Formula; Symmetry; System; Method; Remark; Result
diamond cubic silicon; #227; nitrogen interstitial (Nᵢ), net magnetization 1 μB (q = 0), 0 μB (q = -1), metastable geometry for q = -1; HISS; this method missed its lab check; "transition level above valence band (0/-1) 1.37 eV; transition level below conduction band (0/-1) 0.05 eV"
cubic germanium; #227; tensile axis ∥ [211], all other σij = 0; r2SCAN; not checked against measurements; engineering tensile strain at the peak stress 20 %
antiperovskite La₃AlC; -; at the r2SCAN equilibrium geometry; r2SCAN; -; "ballistic conductance per area (across the (001) plane) 0.236 ×10¹⁵ S/m²; ballistic conductance per area (across the (110) plane) 0.233 ×10¹⁵ S/m²; ballistic conductance per area (across the (111) plane) 0.237 ×10¹⁵ S/m²"
one Mg atom on suspended single-layer 1H-WSe₂ with one O substituting for Se on the upper side; -; -; RPBE on r2SCAN+rVV10 geometries; not checked against measurements; "barrier to pass through the sheet from where it lands (from above) 4.54 eV; barrier to pass through the sheet from where it lands (from below) 4.17 eV"
wurtzite AlN with 8.33% Lu on the cation sublattice; -; (0001) film, -1% biaxial strain, one Al₄₄Lu₄N₄₈ SQS; r2SCAN+rVV10; this method missed its lab check; electromechanical coupling kt² 6.8 %
the reaction CH3C(CH2)NH2* → CH3C(CH2)NH* + H* on Si-terminated NiSi2(111); -; -; rev-vdW-DF2; this method missed its lab check; "activation barrier from the adsorbed reactant 0.62 eV; energy of the transition state relative to the gas-phase reactant -0.52 eV"
the gas-phase dissociation Co(MeCp)2 → Co(MeCp) + MeCp; -; -; PBE0-D3(BJ)//ωB97X-D3(BJ); not checked against measurements; bond dissociation energy at 0 K 3.59 eV
amorphous In-Ga-Zn oxide (In:Ga:Zn = 3:1:2); -; "Ga atom (bonded to 4 O; 3.08 Å from the defect) at interstitial H (charge +1; as a hydroxyl; nearest metals Zn at 2.5 Å, Ga at 2.5 Å, In at 2.6 Å, In at 2.8 Å and In at 2.9 Å)"; LAK on r2SCAN geometries; "such values missed their lab check; a learned potential made the glass"; quadrupole coupling C_Q of ⁷¹Ga 12.0 MHz
amorphous gallium zinc oxide with an atomic Ga:Zn ratio of 1:2; -; "O atom (bonded to 1 Ga and 2 Zn; 2.93 Å from the defect) at interstitial H (charge -1; as H on metal; nearest metals Zn at 1.6 Å, Zn at 1.8 Å, Zn at 2.8 Å, Zn at 3.2 Å and Ga at 3.3 Å)"; HSE06 on r2SCAN geometries; "such values missed their lab check; a learned potential made the glass; usually not the lowest form at this charge; includes a lasting rearrangement of the glass"; quadrupole coupling C_Q of ¹⁷O 4.81 MHz
monoclinic hafnium oxide; -; fluorine atom occupying an oxygen lattice site (F_O), 3-coordinate O site, mean O–Hf bond length 2.08 Å, spin-only moments 0 μB (charge +1) and 1 μB (charge 0); HISS; "the host also self-traps holes; such values missed their lab check"; vertical emission energy if radiative (hole capture at charge 0) 5.15 eV
β-ZrF₄ (1̄11) surface; -; reaction Zr* + F* + HBr(g) → ZrBr* + HF(g) at a top Zr atom (originally bonded to 6 F), 1.80 nm² supercell; HSE06-D3(BJ)//r2SCAN+rVV10; not checked against measurements; reaction energy of the ligand's uptake 0.17 eV
reaction Ti(N(CH3)2)2(Cp)* → Ti(N(CH3)2)(Cp)* + N(CH3)2* on N/Ti-terminated TiN(100); -; -; r2SCAN+rVV10//rev-vdW-DF2; this method puts whole depositions too far uphill; reaction energy (each species adsorbed separately) 0.49 eV